Computed values

Within HSE, GaCdAgSe$_{3}$ [I-42d] is found to have a total magnetic moment per atom of 0.00 μB/atom. He on the Mo site in molybdenite (molybdenum disulphide) [P6$_{3}$/mmc] was studied in the study of a defect in HSE06 (with r2SCAN+rVV10's lattice and size correction), where its HSE06 acceptor ionisation energy of the defect, measured from the top of the valence band equals 0.19 eV and its depth of the deepest CTL from the closest band edge (HSE06 hybrid functional) equals 0.60 eV.